intermediate along the H3O⁺-driven acid-hydrolysis pathway for cleaving the In-As linkage of In(OH)2(H2O)-AsH2 (cluster model for InAs) in aqueous medium, 1 further explicit water, etchant at 1 mol/L, hydrolysis; at this point: with the bond whole and no new group other than water on the metal by B3LYP-D4/C-PCM => In-As distance (bond to the leaving group) 2.641 Å